Computed values

We ran GGA-PBEsol on AgLiCuS2 [I-4m2] and found that its volume is 15.6 Å3/atom.
When Nb5CN4 [R-3m, #166] (at 5 gigapascals) is calculated with PET-MAD-S 1.6 (machine-learned potential), the volume is 10.8 Å3/atom.